DFT (PBEsol) gives ruthenia(110) surface [Pa-3, #205] (film thickness 5.1 Å) a surface energy of 1.95 J/m2.
WC gives the (001) surface of PdSi [Pmmn] (5.0 Å film) (remark: doubtful: it includes the strain energy of another functional's geometry) a surface energy of 1.24 J/m2.
PBE+D3(BJ) gives the (100) surface of In4AlP5 [I-4] (13.9 Å film) (remark: doubtful: it includes the strain energy of another functional's geometry) a surface energy of 1.09 J/m2.
DFT (PBEsol) gives yttrium sesquioxide(0001) surface [R-3c, #167] (film thickness 12.5 Å) a surface energy of 1.52 J/m2. As measured, Y2O3 (cubic, Ia-3) has a mean surface energy of 1.66 J/m² (surface enthalpy).
r2SCAN meta-GGA predicts that zirconium titanate(100) surface [Pmma, #51] (film thickness 7.8 Å) has a surface energy of 0.85 J/m2.
DFT (PBE) gives AlMoTi2(110) surface [Fm-3m, #225] (film thickness 11.1 Å) (remark: doubtful: it includes the strain energy of another functional's geometry) a surface energy of 2.06 J/m2.
DFT-LDA gives ZnCdSrAs2(11-20) surface [P3m1, #156] (film thickness 8.6 Å) (remark: doubtful: it includes the strain energy of another functional's geometry) a surface energy of 0.70 J/m2.
DFT (PBE) gives the (11-20) surface of TaNbC2 [R-3m] (4.7 Å film) (remark: doubtful: it includes the strain energy of another functional's geometry) a surface energy of 3.35 J/m2.
SevenNet-0 (machine-learned potential) gives Zr2N(100) surface [P4_2/mnm, #136] (film thickness 5.4 Å) a surface energy of 1.73 J/m2.
DFT (PBEsol) gives TiZrSi2(010) surface [Pmc2_1, #26] (film thickness 15.4 Å) a surface energy of 2.54 J/m2.
r2SCAN meta-GGA gives WHfN2(11-20) surface [P-6m2, #187] (film thickness 4.4 Å) (remark: doubtful: it includes the strain energy of another functional's geometry) a surface energy of 2.79 J/m2.
r²SCAN+D3(BJ) gives the (0001) surface of Cs [P63/mmc] (4.4 Å film) (remark: doubtful: it includes the strain energy of another functional's geometry) a surface energy of 0.07 J/m2.
r2SCAN meta-GGA predicts that In3AsSb2(010) surface [Imm2, #44] (film thickness 20.3 Å) has a surface energy of 0.45 J/m2.
DFT (PBEsol) predicts that IrRu(11-20) surface [P-6m2, #187] (film thickness 6.8 Å) has a surface energy of 3.70 J/m2.
RPBE gives NiVHfSi2(100) surface [I-4m2, #119] (film thickness 7.5 Å) (remark: doubtful: it includes the strain energy of another functional's geometry) a surface energy of 1.76 J/m2.
r2SCAN meta-GGA gives Cd2SeS(100) surface [Pmn2_1, #31] (film thickness 6.4 Å) a surface energy of 0.43 J/m2.
MACE-MPA-0 (machine-learned potential) predicts that Mo3TiCN(010) surface [Imm2, #44] (film thickness 4.2 Å) has a surface energy of 2.01 J/m2.
SevenNet-l3i5 (machine-learned potential) predicts that Ga5P4As(010) surface [Cm, #8] (film thickness 3.9 Å) has a surface energy of 0.55 J/m2.
WC predicts that γ′-GaNi3(111) surface (film thickness 8.1 Å) (remark: doubtful: it includes the strain energy of another functional's geometry) has a surface energy of 1.89 J/m2.
DFT-LDA predicts that the (111) facet of vacancy-ordered double perovskite rubidium hexachlorotitanate(IV) [Fm-3m, #225] (film thickness 17.1 Å) (remark: doubtful: it includes the strain energy of another functional's geometry) has a surface energy of 0.15 J/m2.
vdW-DF-cx predicts that the (11-20) surface of LiAgCl2 [R3m] (4.0 Å film) has a surface energy of 0.23 J/m2.
r²SCAN+D3(BJ) predicts that PbGe5(001) surface [C2/m, #12] (film thickness 9.8 Å) (remark: doubtful: it includes the strain energy of another functional's geometry) has a surface energy of 1.11 J/m2.
SevenNet-l3i5 (machine-learned potential) gives the (001) surface of AuZr2 [I4/mmm] (11.4 Å film) a surface energy of 1.68 J/m2.
PBE+D3(BJ) predicts that BiCuOTe(100) surface [P4/nmm, #129] (film thickness 4.0 Å) (remark: doubtful: it includes the strain energy of another functional's geometry) has a surface energy of 0.63 J/m2.